Q: What does PBE0-D3(BJ)//ωB97X-D3(BJ) give for gaseous Hf(NH2)(NMe2)2 (name: amidobis(dimethylamido)hafnium) (remark: not checked against measurements)?
A: The vertical ionization energy is 5.59 eV, the IE_ad is 5.43 eV, the adiabatic EA is 0.10 eV and the vertical photodetachment energy of the anion is 0.30 eV.

Q: What does PBE0-D3(BJ)//ωB97X-D3(BJ) give for gaseous InCl2(NSi2H6) (name: dichloro(disilylamido)indium) (remark: not checked against measurements)?
A: The vertical ionization energy is 9.61 eV, the vertical electron affinity (VEA) is 0.93 eV, the adiabatic EA is 2.29 eV and the vertical photodetachment energy of the anion is 3.41 eV.

Q: What does r2SCAN-D4//ωB97X-D3(BJ) give for gaseous TiH(NHMe)3 (name: hydridotris(methylamido)titanium) (remark: not checked against measurements)?
A: The vertical ionization energy is 8.02 eV, the IE_ad (rearranged cation structure) is 6.44 eV, the adiabatic EA is 0.09 eV and the vertical photodetachment energy of the anion is 0.59 eV.

Q: What does ωB97M-V//ωB97X-D3(BJ) give for gaseous AlH2(NEt2) (name: (diethylamido)dihydridoaluminium)?
A: The vertical ionization energy is 8.36 eV.

Task: estimate the B2GP-PLYP-D3(BJ)//ωB97X-D3(BJ) result for gaseous BCl(PH3) (name: chloro(phosphine)boron) (remark: not checked against measurements; a ground state's spin is unsure; the neutral has a lower form).
Answer: vertical ionization energy 8.97 eV, IE_ad 6.82 eV and AEA (anion rearranges) 3.11 eV

Q: What does B2GP-PLYP-D3(BJ)//ωB97X-D3(BJ) give for gaseous Mg(EtCp) (name: (ethylcyclopentadienyl)magnesium) (remark: not checked against measurements)?
A: The vertical ionization energy is 6.63 eV, the IE_ad is 6.43 eV, the vertical electron affinity (VEA) is 0.68 eV, the adiabatic EA is 0.99 eV and the vertical photodetachment energy of the anion is 1.24 eV.

Task: estimate the r2SCAN-D4//ωB97X-D3(BJ) result for gaseous OsS3 (name: osmium trisulfide) (remark: not checked against measurements).
Answer: vertical ionization energy 9.48 eV, IE_ad 9.20 eV, vertical electron affinity (VEA) 2.48 eV, adiabatic EA 2.67 eV and vertical photodetachment energy of the anion 2.70 eV

Q: What does PBE0-D3(BJ)//ωB97X-D3(BJ) give for gaseous RuCl2(CO)2 (name: dicarbonyldichlororuthenium) (remark: not checked against measurements)?
A: The vertical ionization energy is 9.51 eV, the vertical electron affinity (VEA) is 2.11 eV, the adiabatic EA is 3.20 eV and the vertical photodetachment energy of the anion is 4.45 eV.

Task: estimate the r2SCAN-D4//ωB97X-D3(BJ) result for gaseous [AlF3]2 (name: aluminium trifluoride dimer) (remark: this method's mean absolute error is over its lab check's limit).
Answer: vertical ionization energy 13.27 eV

Task: estimate the ωB97M-V//ωB97X-D3(BJ) result for gaseous W(NH2)3 (name: triamidotungsten) (remark: not checked against measurements).
Answer: vertical ionization energy 7.33 eV, vertical electron affinity (VEA) 0.27 eV, adiabatic EA 0.32 eV and vertical photodetachment energy of the anion 0.30 eV

Task: estimate the B2GP-PLYP-D3(BJ)//ωB97X-D3(BJ) result for gaseous InH(OEt) (name: ethoxohydridoindium) (remark: not checked against measurements).
Answer: vertical ionization energy 7.76 eV, IE_ad 6.76 eV, vertical electron affinity (VEA) 1.31 eV, adiabatic EA 1.83 eV and vertical photodetachment energy of the anion 2.16 eV

Q: What does CCSD(T)//ωB97X-D3(BJ) give for gaseous NiHCl (name: chlorohydridonickel) (remark: not checked against measurements)?
A: The vertical ionization energy is 11.12 eV, the IE_ad (rearranged cation structure) is 8.18 eV, the vertical electron affinity (VEA) is 2.39 eV, the adiabatic EA is 2.57 eV and the vertical photodetachment energy of the anion is 2.65 eV.

Task: estimate the ωB97M-V//ωB97X-D3(BJ) result for gaseous MoO(Me-amd)2 (name: bis(N,N'-dimethylacetamidinato)oxomolybdenum) (remark: not checked against measurements).
Answer: vertical ionization energy 5.94 eV and IE_ad 5.76 eV

Task: estimate the PBE0-D3(BJ)//ωB97X-D3(BJ) result for gaseous ZrF4(OMe2) (name: (dimethyl ether)tetrafluorozirconium) (remark: not checked against measurements).
Answer: vertical ionization energy 11.44 eV and adiabatic ionization potential (cation consists of loosely bound fragments) 10.06 eV

Task: estimate the r2SCAN-D4//ωB97X-D3(BJ) result for gaseous SiHFBr2 (name: dibromofluorosilane) (remark: this method's mean absolute error is over its lab check's limit).
Answer: vertical ionization energy 10.70 eV

Task: estimate the PBE0-D3(BJ)//ωB97X-D3(BJ) result for gaseous LuI2 (name: lutetium diiodide) (remark: not checked against measurements).
Answer: vertical ionization energy 6.89 eV, IE_ad 6.78 eV and adiabatic EA 1.80 eV

Task: estimate the ωB97M-V//ωB97X-D3(BJ) result for gaseous GaI2 (name: gallium diiodide) (remark: not checked against measurements).
Answer: vertical ionization energy 8.25 eV, IE_ad 7.42 eV and adiabatic EA 3.22 eV

Q: What does r2SCAN-D4//ωB97X-D3(BJ) give for gaseous LaCl2(SMe) (name: dichloro(methanethiolato)lanthanum) (remark: not checked against measurements)?
A: The vertical ionization energy is 9.00 eV, the IE_ad (rearranged cation structure) is 8.17 eV, the vertical electron affinity (VEA) is 1.24 eV, the adiabatic EA is 1.33 eV and the vertical photodetachment energy of the anion is 1.40 eV.

Task: estimate the r2SCAN-D4//ωB97X-D3(BJ) result for gaseous IrH2Cl2 (name: dichlorodihydridoiridium) (remark: not checked against measurements).
Answer: vertical ionization energy 9.15 eV, IE_ad 9.01 eV, vertical electron affinity (VEA) 2.48 eV, adiabatic EA 2.73 eV and vertical photodetachment energy of the anion 2.86 eV

Task: estimate the r2SCAN-D4//ωB97X-D3(BJ) result for gaseous GeMeF (name: fluoro(methyl)germanium) (remark: not checked against measurements).
Answer: vertical ionization energy 9.14 eV, IE_ad 8.88 eV, vertical electron affinity (VEA) 0.65 eV, adiabatic EA 0.77 eV and vertical photodetachment energy of the anion 0.87 eV

Q: What does CCSD(T)//ωB97X-D3(BJ) give for gaseous BBr3(OMe2) (name: tribromo(dimethyl ether)boron) (remark: not checked against measurements)?
A: The vertical ionization energy is 9.57 eV, the IE_ad is 9.12 eV, the adiabatic EA (anion relaxes to weakly associated fragments) is 2.02 eV and the vertical detachment energy of the anion (weakly bound fragments) is 5.26 eV.

Q: What does ωB97M-V//ωB97X-D3(BJ) give for gaseous Ti(NCO)(OMe)3 (name: (isocyanato)trimethoxotitanium) (remark: not checked against measurements)?
A: The vertical ionization energy is 10.00 eV, the IE_ad is 9.35 eV, the vertical electron affinity (VEA) is 0.04 eV, the adiabatic EA is 1.17 eV and the vertical photodetachment energy of the anion is 2.04 eV.

Task: estimate the B2GP-PLYP-D3(BJ)//ωB97X-D3(BJ) result for gaseous MoCl3(NH2) (name: amidotrichloromolybdenum) (remark: not checked against measurements).
Answer: vertical ionization energy 8.09 eV, IE_ad 7.82 eV, vertical electron affinity (VEA) 1.40 eV, adiabatic EA 2.29 eV and vertical photodetachment energy of the anion 3.20 eV

Task: estimate the r2SCAN-D4//ωB97X-D3(BJ) result for gaseous TiHF2 (name: difluorohydridotitanium) (remark: not checked against measurements).
Answer: vertical ionization energy 9.12 eV, IE_ad 8.72 eV, vertical electron affinity (VEA) 0.91 eV, adiabatic EA 1.06 eV and vertical photodetachment energy of the anion 1.36 eV